Simulation summary

With r2SCAN+rVV10, we obtain for one Ga atom on free-standing monolayer 1H-MoS2 with one Mo vacancy (remark: not checked against measurements; the atom falls into the opening, which then holds it; leaving the opening costs more) a cross-layer diffusion barrier starting at the landing site of 0.00 eV.
With DFT (r2SCAN), we obtain for interstitial Zr in orthorhombic ZrAl [Cmcm] (having pushed one Al off its site) (remark: may depend on the cell's size; another form may be the real one) a defect relaxation volume (192-site supercell) of 28.2 Å³ and a shortest defect–Al distance of 2.81 angstrom.
With r2SCAN-D4//ωB97X-D3(BJ), we obtain for the gas-phase dissociation B(tBu)Cl2 → B(tBu)Cl + Cl (remark: not checked against measurements) a bond dissociation energy at 0 K of 5.08 eV.
Calculations on a Ga atom (bonded to 4 O at 1.83 to 1.89 Å) in amorphous Ga$_2$O$_3$ (a-Ga$_2$O$_3$) (defect-free, quenched sample 1) with HSE06 on r2SCAN geometries (remark: such values missed their lab check; a learned potential made the glass) yield a ⁷¹Ga NMR quadrupolar coupling parameter C_Q of -8.2 MHz.
With HSE06 ΔSCF on r2SCAN geometries, we obtain for a Zn atom (with a share of the trapped electrons; neighbours O at 1.96, 2.00 and 2.15 Å; nearest metal Zn at 2.60 Å; 1.76 Å from the defect) at an O vacancy holding one H (charge -1; as H on metal; the missing O was bonded to 1 In and 3 Zn; nearest metals Zn at 1.5 Å, Zn at 1.8 Å, In at 2.0 Å, Zn at 2.5 Å and Zn at 3.1 Å) in amorphous InZnO_x (In/Zn = 1/3) (remark: not checked against measurements; a learned potential made the glass; it may ionize in a larger cell; metals trap two of the electrons, and in HSE06 such forms are almost never as stable as charge +1; without the cell's charged background, about 0.2 eV higher per unit of positive charge) a zinc 2p core-level binding energy minus its mean value in the film without defects of 0.17 eV.
With rev-vdW-DF2, we obtain for a 4-layer stack of BN in Ab Ca Ab Ba stacking (sites lettered from the bottom, anions in capitals) (remark: not checked against measurements) a separation of the closest atomic planes of layers 1 and 2 (numbered bottom to top) of 3.270 angstrom, a separation of the closest atomic planes of layers 2 and 3 (numbered bottom to top) of 3.260 angstrom and a separation of the closest atomic planes of layers 3 and 4 (numbered bottom to top) of 3.289 angstrom.
With DFT (r2SCAN), we obtain for hexagonal caesium graphite [P6/mmm] a length of lattice vector a of 4.950 angstrom and a unit-cell parameter c of 6.044 angstrom.
With r2SCAN+rVV10, we obtain for zinc and tantalum co-doped AlN, hexagonal BN-like polymorph with planarity enforced, 4.17% and 2.08% of cation sites respectively (stress-free, one quasi-random Al45Zn2TaN48 cell) a cell volume per cation of 19.69 Å³ and a ratio of the c to the a lattice parameter of 1.264.
With PBE0-D3(BJ), we obtain for the gas-phase reaction SnH3(nPr) → SnH3 + nPr a ΔH$_{diss}$(298 K) of the bond of 261.9 kJ mol⁻¹ and a reaction entropy change at 298 K, 1 bar of 173 J/(mol K).
Calculations on the aqueous cleavage of the Si-N bond of Si(OH)3-NH2 (a cluster model of silicon nitride) by OH⁻ (4 further explicit waters, etchant at 1 mol/L, associative path) with ωB97M-V/C-PCM//B3LYP-D4 (remark: this method missed its lab check) yield a Gibbs energy change ΔG for forming the prereaction complex from the separated reactants at 25 °C of -5.9 kJ mol⁻¹, an activation free energy ΔG‡ from the isolated reactants to TS1 at 25 °C (H transfer with formation of the Si-O bond) of 41.8 kJ mol⁻¹, a free energy of intermediate 1 (adduct) at 25 °C with respect to the separated reactants of 11.9 kJ mol⁻¹, a ΔG of TS2 vs. separated reactants (H transfer, 25 °C) of 35.6 kJ mol⁻¹, a ΔG(separated reactants → adduct Int2) at 25 °C of 3.2 kJ mol⁻¹ and an Int3 adduct free energy vs. free reactants (25 °C) of -4.0 kJ mol⁻¹.
Calculations on thermal ALD of Al3Ta on Al-terminated Al3Ta(110) from Ta((CH3)3CN)(N(CH3)2)3, then Al(CH3)2Cl, then H2 (doses: 10 Pa for 2 s then 100 Pa for 10 s then 100 Pa for 10 s, with 5 s purges) with a mean-field microkinetic model on rev-vdW-DF2 (worse than guessing on published processes) (remark: this model missed its lab check; growth from the precursor alone may be false; the model has no sink for the precursor's carbon, so any that stays limits growth; no growth of Al3Ta, with solid AlN favoured; that may be false, as this functional puts deposition too far uphill; not yet steady) yield a net growth per cycle (GPC) of Al at 300 °C of 0.0061 atoms/nm² and a net growth per cycle (GPC) of Ta at 300 °C of 0.00 atoms/nm².
With DFT (PBEsol), we obtain for the asymmetric 54.0° grain boundary (-2 -11 8)/(-4 -1 2) (Σ63) in fcc Ir (remark: not checked against measurements; a lower structure may exist) a grain-boundary energy γ$_{GB}$ of 2.16 J m⁻².
Calculations on the reaction CH3N(C)CH2CH2N(CH2)CH3* → CH3N(C)CH2CH2N(CH)CH3* + H* on Al/Ni-terminated NiAl(110) with r2SCAN+rVV10//rev-vdW-DF2 (remark: not checked against measurements) yield a ΔE$_{rxn}$ (species adsorbed separately) of 0.03 eV.
Calculations on w-ZnO:Be with Be at 25% of cation sites ((0001) film at 0% biaxial strain, one quasi-random Zn36Be12O48 cell, single domain) with r2SCAN+rVV10 (remark: not checked against measurements) yield an elastic constant C$_{11}$ of 245 GPa, an elastic constant C$_{12}$ of 134 GPa, an elastic constant C$_{13}$ of 116 GPa, an elastic constant C$_{33}$ of 252 GPa and an elastic constant C$_{44}$ of 51 GPa.
Calculations on H-covered Mo(110) at a coverage of 3.6 H atoms/nm², starting from the clean surface (0.84 nm² cell) with r2SCAN+rVV10 yield a mean QTAIM (Bader) atomic charge in the starting surface, surface Mo subsequently bonded to 1 added H of -0.07 e, a mean Bader charge of surface Mo bonded to 1 added H, after modification of 0.09 e, a pre-modification average Mo–Mo back-bond distance (bonds that remain unbroken) at surface Mo sites that bind 1 added H of 2.695 angstrom and a mean bond distance from surface Mo carrying 1 added H to its back-bonded Mo neighbors, intact bonds, after modification of 2.704 angstrom.
Calculations on the O interstitial in cubic cobalt disilicide [Fm$\bar{3}$m] with RPBE + defect scattering theory (remark: not checked against measurements) yield a specific residual resistivity (dilute limit) of 8.33 μΩ cm per at.%.